formula, system, theory, remark, result
"single Zn atom on a freestanding hexagonal-phase SiO2 bilayer, pristine", "initial adsorption site, periodic layer of 84 atoms per supercell", r2SCAN+rVV10, -, highest filled level relative to the vacuum (on the atom's side) -6.09 eV; lowest empty level relative to the vacuum (on the atom's side) -2.39 eV
CHC* → C2* + H* on Ru(10-11), -, harmonic transition-state theory on optB88-vdW//rev-vdW-DF2, the same calculation in rev-vdW-DF2 missed its lab check on barriers, "log10 of the forward rate constant in s⁻¹ (200 °C) -1.2; log10 of the forward rate constant in s⁻¹ (300 °C) 1.3; log10 of the forward rate constant in s⁻¹ (400 °C) 3.1; log10 of the backward rate constant in s⁻¹ (300 °C, per site at unit coverages) 4.5"